Crystal, Symmetry, System, Functional, Remark, Calculated energy band gap [eV]
Sc₆Zn₅Sn, -, "film, in (010) orientation,, ~7 Å thick ({110} of the parent cubic lattice), outermost Sc replaced by Lu", GGA-PBEsol, -, 0.00
LaPdP, "P6₃/mmc, hexagonal", "(112̄0) facet, slab thickness = 6.3 Å", r²SCAN, doubtful: the gap is so narrow that the bands may be crossed or inverted, 0.12
Mg₅PdCu₄, "P4/mmm, tetragonal", "(110) facet, slab thickness = 4.4 Å", GGA-PBEsol, -, 0.00
MgYNi₂Ga₂, "P3̄m1, trigonal", "(112̄0) facet, slab thickness = 4.2 Å", r²SCAN, -, 0.00
Mo₄Cr₃, "I4/mmm, tetragonal", "(100) facet, slab thickness = 6.0 Å", HSE, -, 0.00
Ba2CaF6, Immm, "(010) surface, 8.9 Å film", HSE, -, 4.88
M'-LuTaO₄, "P2/c, monoclinic", -, DSH, -, 6.63
MoRh₄, "I4/m, tetragonal", "(110) facet, slab thickness = 12.8 Å", HSE12, -, 0.00
Co₃PdNi₂, "P4/mmm, tetragonal", -, HSE, -, 0.00
HgSbTeI, "Cm, monoclinic", -, rVV10, -, 0.78
LiAlSnSe4, Imma, -, HSE, -, 1.03
perovskite NaCoF₃, -, "(100) facet, slab thickness = 8.4 Å", HSE, not the ground state, 4.71
CsAgBr₂, "P4/nmm, tetragonal", -, GW (G0W0 from PBEsol), -, 3.12
Zr₃FeN, "Cmcm, orthorhombic", "(110) facet, slab thickness = 6.2 Å", PBEsol+DMFT, -, 0.00
Mo₃Co₃Al₂, "R32, rhombohedral", "(101̄0) facet, slab thickness = 10.0 Å", SOGGA, -, 0.00
Ru₄Rh, "P3̄m1, trigonal", "(101̄0) facet, slab thickness = 9.3 Å", HSE, -, 0.00